O₅TaV (P4/n, tetragonal); r²SCAN; ρ_calc: 5.70 g/cm3; formation energy with respect to competing phases: 26 meV atom⁻¹; cohesive energy per atom: 6.64 eV atom⁻¹
Si: the Si(001) surface with 1 C, 1 Si, 1 Sn and 2 H added, structure df902f; PBEsol; E − E_initial: -2.48 eV
(0001)-oriented bismuth arsenide surface (R3m, rhombohedral); r2SCAN+rVV10 (remark: may be polar); surface energy: 0.49 J/m²
scheelite-type calcium selenate; r²SCAN; formation enthalpy: -1.81 eV atom⁻¹ [lab value: CaSeO4 (phase not stated): formation enthalpy = -1112.1 kJ/mol (powder, 298 K, solution calorimetry)]
Pb2O(SeO4) (C2/m); r²SCAN; net spin moment: 0.00 Bohr magnetons per atom
alpha-GeTe (R3m); HSE06; calculated E_g^dir: 0.95 eV
In2O3: In2O3 with 1 F and 2 H added, structure ae82ee; PBEsol; E − E_initial: -0.03 eV
Ca₃Li₄O₅ (R3̄m, rhombohedral); r²SCAN; hole self-trapping energy: 0.43 eV; self-trapped hole level depth: 1.47 eV